Calculated properties

DFT-r2SCAN run on MgHg3S3Se (11-20) (R3m, No. 160), thickness t = 8.3 Å finished: mean nearest-neighbour distance = 2.477 Å, slab thickness between the outermost nuclei = 7.164 Å, closest atom–atom distance = 2.392 Å
DFT-PBEsol run on Hf2NiGe2 (C2/m, No. 12) finished: volume = 16.1 Å^3/atom
DFT-HSE06 run on Ge7S3SeTe3 (P1, No. 1), carbon substitutional on germanium (site 3 of 7), substitution level 1/14 finished: theoretical max. energy gap near E_F = 0.273 eV, theoretical gap between the highest occupied and lowest unoccupied levels = 0.273 eV
DFT-r2SCAN run on Ga4NP3 (11-20) (P3m1, No. 156), thickness t = 9.2 Å finished: conduction band minimum below the vacuum level = 4.14 eV
DFT-HSE06 run on Hf2ZrNbN4 (11-20) (P-6m2, No. 187), thickness t = 4.6 Å (remark: doubtful: it includes the strain energy of another functional's geometry) finished: E_surf = 2.51 J/m^2
DFT-PBEsol run on wurtzite ZnO (P63mc, No. 186), tellurium substitutional on zinc, 12.5% Te doping finished: c-axis length = 5.477 Å, ⟨d⟩ from the doped site to its 4 NNs = 2.297 Å, ΔV/V (per-atom volumes) = 6.669 %
DFT-r2SCAN run on Ag6BiSbS4Se4 (P1, No. 1) finished: energy relative to the composition-weighted average of Ag3SbS2Se2 and Ag3BiS2Se2 in their C2 forms = 2.921 meV atom⁻¹
DFT-HSE06 run on SrAu2SnSe4 (010) (I222, No. 23), thickness t = 11.8 Å finished: E_vac − E_VBM = 5.47 eV
DFT (LDA) run on YAl3O6 (100) (C2/c, No. 15), thickness t = 9.6 Å finished: conduction band minimum below the vacuum level = 2.66 eV
DFT-r2SCAN run on Pb5SnSe3Te3 (Cm, No. 8), neutral tin antisite on the tellurium site (site 1 of 3), 36 atoms per supercell finished: mean radial displacement of the defect's first coordination shell (positive outward) = -0.087 Å, largest atomic shift in the host crystal = 0.174 Å
DFT-HSE06 run on Sr3ScIn12 (P4/mmm), neutral Sr vacancy (site 2 of 2), 32-atom cell finished: density of electronic states g(E) within roughly 0.4 eV on either side of the Fermi level = 0.450 states/eV per atom
DFT (LDA) run on Ca2CuN2 (I4/mmm, No. 139), neutral interstitial copper, 25 atoms per supercell finished: density of electronic states g(E) within roughly 0.4 eV on either side of the Fermi level = 0.551 states/eV per atom
r2SCAN+rVV10 run on Fe2AlGe (Pm-3m), neutral Al-on-Fe antisite, 32-atom cell, from the pure elements (remark: doubtful: it includes the strain energy of another functional's geometry) finished: E_form = 0.61 eV
SevenNet-0 (machine-learned potential) run on ZnInAsSe (R3m, No. 160), gallium substitutional on zinc, substitution level 1/7 finished: energy of substitution = 0.38 eV
DFT-PBEsol run on HfFeRhAl (F-43m) finished: volume = 14.1 Å^3/atom
DFT-r2SCAN run on titanite-type CaGe2O5 (C2/c), C substituting for Ge (6-fold site), 1 in 8 finished: lattice parameter a = 6.629 Å, b lattice parameter = 8.933 Å, c-axis length = 7.280 Å, ⟨d⟩ from the doped site to its 6 NNs = 1.970 Å, ΔV/V (per-atom volumes) = 6.040 %